Computed values

Calculations on LiAlGeO4 (#74) with DFT (r2SCAN) yield a D_calc of 4.51 g cm⁻³, an E_hull (compound itself excluded from the hull) of 30 meV/atom and an energy of cohesion of 5.40 eV per atom.

With DFT (PBE), we obtain for ScPt2B (#180) a D_calc of 12.10 g cm⁻³, an E_hull (compound itself excluded from the hull) of -20 meV/atom, an energy of cohesion of 6.29 eV per atom and a density of states at the Fermi energy of 0.18 per eV per atom.

Calculations on CsPH2 (#38) with DFT (r2SCAN) yield a D_calc of 3.06 g cm⁻³, an E_hull (compound itself excluded from the hull) of -48 meV/atom and an energy of cohesion of 2.56 eV per atom.

Calculations on layered LiRhO2 with DFT (r2SCAN) yield a D_calc of 6.27 g cm⁻³, an E_hull (compound itself excluded from the hull) of -15 meV/atom and an energy of cohesion of 4.60 eV per atom.